{"compound": "P6/mmm YSi2(10-10) on a F-43m CdS(110) substrate", "method": "r2SCAN+rVV10", "remark": "this method failed a lab check: work of separation", "work of separation [J/m²]": 0.70}